{"compound": "gaseous Ru(allyl)2(CO)⁻", "system": "doublet, anion of: bis(allyl)(carbonyl)ruthenium", "method": "ωB97X-D3(BJ)", "shortest centre–ligand Ru–C bond distance [Å]": 1.865, "max. central atom-ligand distance d(Ru-C) [Å]": 2.211, "C-Ru-allyl angle [degrees]": 105, "allyl-Ru-allyl angle [degrees]": 150}
{"compound": "gaseous Ru(tmm)(CO)3", "system": "tmm: trimethylenemethane", "method": "PBE0-D3(BJ)", "shortest center-to-ligand Ru-C bond length [Å]": 1.914, "longest Ru–C distance, centre to ligand [Å]": 2.223, "q_IAO(Ru) of the central atom [e]": 0.66, "q_Bader of the central Ru [e]": 0.81}
{"compound": "gaseous Ru(CO)2(N2)⁻", "system": "doublet, anion of: dicarbonyl(dinitrogen)ruthenium", "method": "ωB97X-D3(BJ)", "shortest centre–ligand Ru–C bond distance [Å]": 1.805, "max. central atom-ligand distance d(Ru-C) [Å]": 1.848, "centre-to-ligand Ru–N distance [Å]": 2.002, "C–Ru–C angle [deg]": 91, "smallest ∠(C–Ru–N) [deg]": 104, "largest C–Ru–N bond angle [deg]": 166}
{"compound": "gaseous Ru(allyl)2⁺", "system": "doublet, cation of: bis(allyl)ruthenium", "method": "ωB97X-D3(BJ)", "shortest centre–ligand Ru–C bond distance [Å]": 2.066, "max. central atom-ligand distance d(Ru-C) [Å]": 2.197, "allyl-Ru-allyl angle [degrees]": 137}
{"compound": "gaseous Ru(allyl)Br(CO)⁺", "system": "doublet, cation of: (allyl)bromo(carbonyl)ruthenium", "method": "ωB97X-D3(BJ)", "shortest centre–ligand Ru–C bond distance [Å]": 1.844, "max. central atom-ligand distance d(Ru-C) [Å]": 2.230, "ruthenium–bromine distance [Å]": 2.318, "Br–Ru–C angle [deg]": 92, "Br-Ru-allyl angle [degrees]": 148, "C-Ru-allyl angle [degrees]": 99}
{"compound": "gaseous Ru(allyl)Cl(CO)2⁻", "system": "doublet, anion of: (allyl)dicarbonylchlororuthenium", "method": "ωB97X-D3(BJ)", "shortest centre–ligand Ru–C bond distance [Å]": 1.844, "max. central atom-ligand distance d(Ru-C) [Å]": 2.268, "ruthenium–chlorine distance [Å]": 2.470, "C–Ru–C angle [deg]": 92, "smallest ∠(C–Ru–Cl) [deg]": 91, "largest C–Ru–Cl bond angle [deg]": 156}
{"compound": "gaseous Ru(dmpd)2", "system": "dmpd: 2,4-dimethylpentadienyl", "method": "PBE0-D3(BJ)", "shortest center-to-ligand Ru-C bond length [Å]": 2.162, "longest Ru–C distance, centre to ligand [Å]": 2.204, "q_IAO(Ru) of the central atom [e]": 0.73, "q_Bader of the central Ru [e]": 0.74}
{"compound": "gaseous Ru(CO)(CNMe)⁻", "system": "doublet, anion of: carbonyl(methyl isocyanide)ruthenium", "method": "ωB97X-D3(BJ)", "shortest centre–ligand Ru–C bond distance [Å]": 1.789, "max. central atom-ligand distance d(Ru-C) [Å]": 1.804, "C–Ru–C angle [deg]": 98}